Calculated properties

Mo(110) (clean surface), MoCl5 adsorbed on a full inhibitor layer of FC6H4NH2 (bound by FC6H4NH2 → C6H5NF* + ½ H2; 2.6 per nm²), less one molecule per cell,, slab cell with a surface area of 1.54 nm² | transition-state theory on optB88-vdW//r2SCAN+rVV10 (remark: not checked against measurements; its electronic state is in doubt; with estimated vibrations) | Arrhenius activation energy of molecular desorption (400 °C) 4.48 eV | log10 of the rate constant of molecular desorption in s⁻¹ (250 °C) -25.1 | log10 of the rate constant of molecular desorption in s⁻¹ (400 °C) -15.5 | log10 of the rate constant of molecular desorption in s⁻¹ (550 °C) -9.4
α-cristobalite SiO2(101) with 4.9 single silanols per nm², (1-ethyl-1,4-cyclohexadiene)(ethylbenzene)ruthenium adsorbed, 1.63 nm² cell | transition-state theory on HSE06-D3(BJ)//r2SCAN+rVV10 (remark: not checked against measurements) | Arrhenius activation energy of molecular desorption (250 °C) 0.94 eV | log10 of the rate constant of molecular desorption in s⁻¹ (150 °C) 7.5 | log10 of the rate constant of molecular desorption in s⁻¹ (250 °C) 9.6 | log10 of the rate constant of molecular desorption in s⁻¹ (350 °C) 11.1 | log10 of the rate constant of molecular desorption in s⁻¹ (450 °C) 12.1
W(110) (clean surface), (cyclopentadienyl)tris(dimethylamido)hafnium adsorbed on a full inhibitor layer of benzenethiol (bound by PhSH → C6H5S* + ½ H2; 2.0 per nm²), less one molecule per cell,, slab cell with a surface area of 1.48 nm² | transition-state theory on rev-vdW-DF2//r2SCAN+rVV10 (remark: not checked against measurements; with estimated vibrations) | Arrhenius activation energy of molecular desorption (250 °C) 2.08 eV | log10 of the rate constant of molecular desorption in s⁻¹ (150 °C) -0.8 | log10 of the rate constant of molecular desorption in s⁻¹ (250 °C) 3.9 | log10 of the rate constant of molecular desorption in s⁻¹ (350 °C) 7.1
a-WO₃ with 4.1 OH/nm² (W native oxide model), tetrakis(dimethylamido)hafnium adsorbed on a full inhibitor layer of 3-hexyne (bound by hexyne + H* → C6H11*; 2.7 per nm²), slab cell with a surface area of 1.46 nm² | transition-state theory on optB88-vdW//r2SCAN+rVV10 (remark: not checked against measurements; a structure isn't fully relaxed; one patch of a glass that a learned potential made; with estimated vibrations) | Arrhenius activation energy of molecular desorption (250 °C) 0.84 eV | log10 of the rate constant of molecular desorption in s⁻¹ (150 °C) 9.0 | log10 of the rate constant of molecular desorption in s⁻¹ (250 °C) 11.0 | log10 of the rate constant of molecular desorption in s⁻¹ (350 °C) 12.2
amorphous Al₂O₃ with 7.2 OH/nm², bis(acetylacetonato)dioxomolybdenum adsorbed on a full inhibitor layer of bis(dimethylamino)dimethylsilane (bound by SiMe2(NMe2)2 + H* → SiC4H12N* + C2H7N; 1.8 per nm²), slab cell with a surface area of 1.11 nm² | transition-state theory on HSE06-D3(BJ)//r2SCAN+rVV10 (remark: not checked against measurements; crowded by its periodic images; one patch of a glass that a learned potential made; the slab has a lower form; with estimated vibrations) | Arrhenius activation energy of molecular desorption (250 °C) 0.78 eV | log10 of the rate constant of molecular desorption in s⁻¹ (150 °C) 9.3 | log10 of the rate constant of molecular desorption in s⁻¹ (250 °C) 11.1 | log10 of the rate constant of molecular desorption in s⁻¹ (350 °C) 12.3
clean (100) surface of TiN, RuO4 adsorbed on a full inhibitor layer of acetic acid (bound by AcOH → C2H3O2* + ½ H2; 5.6 per nm²), less one molecule per cell,, slab cell with a surface area of 1.78 nm² | transition-state theory on optB88-vdW//r2SCAN+rVV10 (remark: not checked against measurements; its electronic state is in doubt; with estimated vibrations) | Arrhenius activation energy of molecular desorption (250 °C) 4.67 eV | log10 of the rate constant of molecular desorption in s⁻¹ (150 °C) -37.9 | log10 of the rate constant of molecular desorption in s⁻¹ (250 °C) -27.2 | log10 of the rate constant of molecular desorption in s⁻¹ (350 °C) -20.0
hydroxylated monoclinic HfO₂(-111) slab with a terminal OH density of 2.3 nm⁻² and a bridging OH density of 2.3 nm⁻², HfCl4 adsorbed on a full inhibitor layer of butanethiol (bound by BuSH + OH* → C4H9S* + H2O; 3.8 per nm²), slab cell with a surface area of 1.31 nm² | transition-state theory on ωB97M-V//r2SCAN+rVV10 (remark: not checked against measurements; it binds more strongly between the inhibitors; rates may be too high at low temperature; with estimated vibrations) | Arrhenius activation energy of molecular desorption (250 °C) 1.16 eV | log10 of the rate constant of molecular desorption in s⁻¹ (150 °C) 4.5 | log10 of the rate constant of molecular desorption in s⁻¹ (250 °C) 7.2 | log10 of the rate constant of molecular desorption in s⁻¹ (350 °C) 9.0
amorphous Si₃N₄ with surface densities of 4.3 NH₂ and 4.3 NH per nm², tris(acetylacetonato)iridium adsorbed, slab cell with a surface area of 2.33 nm² | transition-state theory on ωB97M-V//r2SCAN+rVV10 (remark: not checked against measurements; one patch of a glass that a learned potential made; the slab has a lower form) | Arrhenius activation energy of molecular desorption (250 °C) 1.07 eV | log10 of the rate constant of molecular desorption in s⁻¹ (150 °C) 6.4 | log10 of the rate constant of molecular desorption in s⁻¹ (250 °C) 8.9 | log10 of the rate constant of molecular desorption in s⁻¹ (350 °C) 10.5 | log10 of the rate constant of molecular desorption in s⁻¹ (450 °C) 11.7
Ru(0001), with a quarter layer of O in hcp hollows (2×2), tetrakis(tert-butoxo)hafnium adsorbed, 1.76 nm² cell | transition-state theory on rev-vdW-DF2//r2SCAN+rVV10 (remark: not checked against measurements; includes a rearrangement of the surface) | Arrhenius activation energy of molecular desorption (250 °C) 1.47 eV | log10 of the rate constant of molecular desorption in s⁻¹ (150 °C) 6.4 | log10 of the rate constant of molecular desorption in s⁻¹ (250 °C) 9.8 | log10 of the rate constant of molecular desorption in s⁻¹ (350 °C) 12.0
amorphous MoO₃ with 4.1 OH/nm² (model of the native oxide on Mo), H2 adsorbed on a full inhibitor layer of bis(dimethylamino)dimethylsilane (bound by SiMe2(NMe2)2 + H* → SiC4H12N* + C2H7N; 2.0 per nm²), slab cell with a surface area of 1.46 nm² | transition-state theory on r2SCAN+rVV10 (remark: this method missed its lab check on layers' densities and losses; one patch of a glass that a learned potential made) | Arrhenius activation energy of molecular desorption (250 °C) 0.05 eV | log10 of the prefactor of molecular desorption in s⁻¹ (250 °C) 13.2 | log10 of the rate constant of molecular desorption in s⁻¹ (150 °C) 12.6 | log10 of the rate constant of molecular desorption in s⁻¹ (250 °C) 12.7 | log10 of the rate constant of molecular desorption in s⁻¹ (350 °C) 12.8 | log10 of the rate constant of molecular desorption in s⁻¹ (450 °C) 12.8
OH-terminated wz-CoO(0001), 5.7 bridge-bonded OH per nm², a model for cobalt's native oxide, tricarbonyl(cycloheptatriene)molybdenum adsorbed, slab cell with a surface area of 1.40 nm² | transition-state theory on rev-vdW-DF2//r2SCAN+rVV10 (remark: not checked against measurements; includes a rearrangement of the surface; the adsorbed molecule has a nearly broken bond; this method nearly closes the oxide's gap) | Arrhenius activation energy of molecular desorption (250 °C) 0.98 eV | log10 of the rate constant of molecular desorption in s⁻¹ (150 °C) 5.9 | log10 of the rate constant of molecular desorption in s⁻¹ (250 °C) 8.2 | log10 of the rate constant of molecular desorption in s⁻¹ (350 °C) 9.7 | log10 of the rate constant of molecular desorption in s⁻¹ (450 °C) 10.7
Rh(111) (clean surface), (dimethylamino)trimethylsilane adsorbed, slab cell with a surface area of 0.99 nm² | transition-state theory on r2SCAN+rVV10 (remark: r2SCAN+rVV10's magnetism here may be an artefact) | Arrhenius activation energy of molecular desorption (250 °C) 1.49 eV | log10 of the prefactor of molecular desorption in s⁻¹ (250 °C) 18.8 | log10 of the rate constant of molecular desorption in s⁻¹ (150 °C) 1.1 | log10 of the rate constant of molecular desorption in s⁻¹ (250 °C) 4.5 | log10 of the rate constant of molecular desorption in s⁻¹ (350 °C) 6.8 | log10 of the rate constant of molecular desorption in s⁻¹ (450 °C) 8.4
bare Cu(111), (1-ethyl-1,4-cyclohexadiene)(ethylbenzene)ruthenium adsorbed, 1.48 nm² cell | transition-state theory on rev-vdW-DF2//r2SCAN+rVV10 (remark: this method missed its lab check on desorption) | Arrhenius activation energy of molecular desorption (250 °C) 0.88 eV | log10 of the rate constant of molecular desorption in s⁻¹ (150 °C) 7.2 | log10 of the rate constant of molecular desorption in s⁻¹ (250 °C) 9.3 | log10 of the rate constant of molecular desorption in s⁻¹ (350 °C) 10.6 | log10 of the rate constant of molecular desorption in s⁻¹ (450 °C) 11.5
bare cubic TaN(100), distorted, (2,4-dimethylpentadienyl)(ethylcyclopentadienyl)ruthenium adsorbed, slab cell with a surface area of 1.54 nm² | transition-state theory on rev-vdW-DF2//r2SCAN+rVV10 (remark: not checked against measurements; crowded by its periodic images; its electronic state is in doubt; the adsorbed molecule has a nearly broken bond; the ideal slab's distortion is peculiar to this cell) | Arrhenius activation energy of molecular desorption (250 °C) 2.92 eV | log10 of the rate constant of molecular desorption in s⁻¹ (150 °C) -14.6 | log10 of the rate constant of molecular desorption in s⁻¹ (250 °C) -8.0 | log10 of the rate constant of molecular desorption in s⁻¹ (350 °C) -3.5 | log10 of the rate constant of molecular desorption in s⁻¹ (450 °C) -0.3
NH₂/H-terminated Si(100)-(2×1) (one of each per dimer, all NH₂ on the same side of the dimer row), tetrakis(ethylmethylamido)hafnium adsorbed, slab cell with a surface area of 1.18 nm² | transition-state theory on ωB97M-V//r2SCAN+rVV10 (remark: not checked against measurements; crowded by its periodic images) | Arrhenius activation energy of molecular desorption (250 °C) 1.02 eV | log10 of the rate constant of molecular desorption in s⁻¹ (150 °C) 9.0 | log10 of the rate constant of molecular desorption in s⁻¹ (250 °C) 11.4 | log10 of the rate constant of molecular desorption in s⁻¹ (350 °C) 12.9